{"compound": "amorphous SiO2 with 4.1×10¹⁴ OH/cm²", "system": "reaction O-H* + AlMe2(OiPr) → O-AlMe(OiPr)* + CH4 (first ligand exchange), surface cell area 1.45 nm²", "method": "ωB97M-V//r²SCAN+rVV10 with a CCSD(T) cluster correction", "remark": "not checked against measurements; includes a rearrangement after desorption; one patch of a glass that a learned potential made; the reference surface relaxed to a lower form", "energy of desorption of the gaseous product [eV]": -0.76}